SiO<sub>2</sub>/GaN system (polar GaN orientations), Ga dangling bond (backed by three N) with added O (charge -1; 0.2 Å into the GaN from the interface at the Ga face (0001) of GaN; nearest its centre are Ga at 1.0 Å, O at 1.0 Å and N at 2.1 Å) in a stack by PBEsol on HSE06 geometries (remark: atoms' shifts narrowly missed their lab check; one small model of the interface) → initial-state N 1s binding-energy shift caused by the defect (one atom 2.9 Å from the defect's centre) -0.03 eV, initial-state N 1s binding-energy shift caused by the defect (one atom 3.0 Å from the defect's centre) -1.27 eV, initial-state O 1s binding-energy shift caused by the defect (one atom 3.3 Å from the defect's centre) -0.51 eV, initial-state Ga 2p binding-energy shift caused by the defect (one atom 3.4 Å from the defect's centre, the lower in value of 2 sorts there) -0.62 eV, initial-state Ga 2p binding-energy shift caused by the defect (one atom 3.4 Å from the defect's centre, the higher in value of 2 sorts there) -0.47 eV, initial-state Ga 2p binding-energy shift caused by the defect (one atom 3.5 Å from the defect's centre) -0.57 eV